DFT results

Formula & Symmetry & Case & Functional & Remark & Result & expt. \\
\hline
potassium gold sulfide (KAuS) & Cmcm & - & G₀W₀@r2SCAN & - & least direct gap by G0W0 from r2SCAN 3.92 eV; excess of the least direct gap over the band gap by G0W0 from r2SCAN 0.21 eV & - \\
W$_4$Re$_3$CN$_2$ & P-6m2 & - & r2SCAN, with independent particles & - & film's extinction coefficient k at 365 nm 2.52; film's refractive index n at 365 nm 3.50 & - \\
Ti & R-3m & (01-15) surface plane & r2SCAN+D4 & - & work function 4.29 eV & Ti (P63/mmc): work function = 4.17 eV (photoelectric) \\
Na$_2$Ni$_2$Co$_3$AlO$_{12}$ & P31m & - & r2SCAN meta-GGA & - & bulk modulus 78 GPa & - \\
Ti3CN & R3m & - & DFT (PBEsol) & the magnetic order is undecided & largest atomic moment 0.09 μB; magnetisation 0.08 T; size of the spin polarisation at Fermi level 10 %; lead of parallel spins over the best other order 2 meV per magnetic atom & - \\
TiCrTc$_2$ intermetallic & Fm-3m & - & r2SCAN meta-GGA & - & ratio of the second-greatest to the greatest of the three principal plasma energies 1; share of sunlight that a flat surface absorbs 32 %; transmittance of daylight through a film 10 nm thick 11 %; plasmonic quality −ε1/ε2 at 633 nm 0.09; reflectance at 633 nm 65 %; contrast of the reflectance between polarisations at 633 nm 0 points & - \\
ZrMoGeC & P-6m2 & - & DFT (PBEsol) & - & bulk modulus 192 GPa & - \\
In$_2$GaAlSiTe$_4$ & P1 & - & AMSET without the carriers' screening of phonons (r2SCAN's bands fitted to HSE06's, with spin-orbit coupling) & - & Seebeck coefficient with 10¹⁹ electrons per cm³ at 600 K by AMSET -438 μV/K; rate at which polar phonons scatter electrons in the pure crystal at 600 K 66.4 per ps; share of polar phonons in the pure crystal's scattering of electrons at 600 K 83 %; conductivity with 10¹⁹ electrons per cm³ at 600 K by AMSET 71 S/cm & - \\
Sc$_4$ZrAu$_5$ intermetallic & R-3m & - & r2SCAN meta-GGA & - & calculated band gap 0.00 eV & - \\
VCoGa2 & Pnma & - & r2SCAN meta-GGA & - & shear modulus 51 GPa; Young's modulus 133 GPa & - \\
copper zinc oxide (Cu$_2$ZnO$_2$) & P4$_1$2$_1$2 & - & HSE06 hybrid DFT & - & calculated band gap 1.76 eV & - \\
thallium silver scandium telluride (TlAgSc$_2$Te$_4$) & Cmcm & - & HSE06 hybrid DFT & - & net magnetic moment 0.00 μB/atom & - \\
Mg$_2$As$_2$Te$_2$Se$_3$ & P-3m1 & temperature: 600, carriers: electrons, doping: 19 & r2SCAN meta-GGA & - & mobility of electrons at 600 K by AMSET along the second-best axis 47 cm²/(V s); share of polar phonons in the pure crystal's scattering of electrons at 600 K 95 %; rate at which polar phonons scatter electrons in the pure crystal at 600 K 126.4 per ps; mobility with 10¹⁹ electrons per cm³ at 600 K by AMSET 31 cm²/(V s); conductivity with 10¹⁹ electrons per cm³ at 600 K by AMSET 50 S/cm; peak power factor with electrons at 600 K by AMSET along the best axis 28.7 μW/(cm K²) & - \\
magnesium vanadium nitride (MgV$_2$N$_3$) & P6$_3$/mmc & - & r2SCAN, from the Fermi surface & - & mean plasma frequency 2.91 eV & - \\
Zn2GaO2N & R3m & (10-11) surface & r2SCAN meta-GGA & may be polar & surface energy 1.48 J/m2 & - \\
Cs$_2$RbCa$_2$Mo$_2$O$_8$(AsO$_4$) & C2/c & temperature: 300 & HSE06 hybrid DFT & - & lattice thermal conductivity in its best direction at 300 K by the Boltzmann equation in HSE06 0.88 W/(m K); mean lattice thermal conductivity with one isotope of each element at 300 K by the Boltzmann equation in HSE06 0.72 W/(m K); share of the heat-carrying phonons' scattering that is by four-phonon collisions at 300 K by the Boltzmann equation in HSE06 26.3 %; free path beyond which half of the heat is carried at 300 K by the Boltzmann equation in HSE06 3.1 nm; lattice thermal conductivity along a at 300 K by the Boltzmann equation in HSE06 0.77 W/(m K); lattice thermal conductivity along b at 300 K by the Boltzmann equation in HSE06 0.58 W/(m K) & - \\
barium vanadium molybdenum oxide (Ba$_2$VMoO$_6$) & Fm-3m & - & r2SCAN meta-GGA & - & shear modulus 102 GPa; Young's modulus 249 GPa & - \\
SnGeSbP & P4mm & (110) surface plane & r2SCAN+rVV10 & - & work function 4.38 eV & - \\
Ag$_2$ZnSiTe$_4$ & I-42m & temperature: 600, bands: hse06, carriers: holes, doping: 19 & AMSET without the carriers' screening of phonons (r2SCAN's bands fitted to HSE06's, with spin-orbit coupling) & - & Seebeck coefficient with 10¹⁹ holes per cm³ at 600 K by AMSET 315 μV/K; peak power factor with holes at 600 K by AMSET 14.4 μW/(cm K²); peak power factor with holes at 600 K by AMSET along the best axis 16.0 μW/(cm K²); ratio of the best axis's peak power factor with holes at 600 K by AMSET to the worst axis's at that doping 1.5; peak figure of merit with holes at 600 K for an assumed lattice 0.49 & - \\
Sr$_2$La intermetallic & P4/nmm & (102) surface plane & r2SCAN meta-GGA & - & surface energy 0.45 J/m2 & - \\
Au$_2$SbAsTe$_2$ & P2$_1$/c & temperature: 600, bands: hse06, carriers: electrons, doping: 19 & strained cells' stresses (r2SCAN+rVV10) & - & longitudinal modulus, as AMSET was given it 70 GPa & - \\
La3Y5Pd4 & P4/mmm & - & r2SCAN meta-GGA & - & formation energy -0.58 eV/atom & - \\
YRhAl$_5$ intermetallic & P4/mmm & - & r2SCAN meta-GGA & - & density 4.32 g/cm³; energy above competing phases 28 meV/atom; cohesive energy 4.60 eV/atom; states at Fermi level 0.26 per eV per atom & - \\
lanthanum zirconium tantalum oxide (LaZrTaO$_6$) & P312 & - & PBE0, of the electrons alone, at long wavelengths & - & birefringence 0.152; refractive index 1.972 & - \\
Zr$_5$Al$_2$SiN & C2/m & - & DFT (PBEsol) & - & phonon-limited resistivity at 300 K 168.1 μΩ cm & - \\
In$_5$Se$_2$S$_4$ & R-3m & - & r2SCAN+rVV10 & - & formation energy -0.64 eV/atom & - \\
magnesium indium nitride (Mg$_6$In$_2$N) & P4/mmm & - & r2SCAN meta-GGA & - & volume 18.9 Å³/atom & - \\
cobalt aluminum germanide (Co$_2$AlGe$_2$) & P3m1 & - & r2SCAN+rVV10 & - & shear modulus 93 GPa; Young's modulus 238 GPa & - \\
samarium niobium oxide (Sm$_3$NbO$_7$) & P2$_1$/c & - & r2SCAN meta-GGA & - & formation energy -3.53 eV/atom & - \\
rubidium platinum iridium oxide (RbPtIr$_2$O$_6$) & Cmmm & - & r2SCAN meta-GGA & - & density 10.25 g/cm³; energy above competing phases 57 meV/atom; cohesive energy 4.71 eV/atom; states at Fermi level 0.27 per eV per atom & - \\
Li$_3$Pt$_2$In$_3$ intermetallic & P-4m2 & - & r2SCAN meta-GGA & - & root-mean-square Fermi velocity 9.71 10⁵ m/s; plasma frequency along a 6.77 eV; plasma frequency along b 6.77 eV; plasma frequency along c 5.84 eV & - \\
MoO$_2$F & Imma & - & r2SCAN meta-GGA & - & net magnetic moment 0.00 μB/atom & - \\